crystal  symmetry  method  remark  energy of mixing from SiC and GeC in the F-43m structure [meV/atom]
SiGe3C4  P-43m, No. 215  B3LYP  doubtful: it includes the strain energy of another functional's geometry  6.587
SiGeC2  P-4m2, No. 115  HSE06  doubtful: it includes the strain energy of another functional's geometry  8.280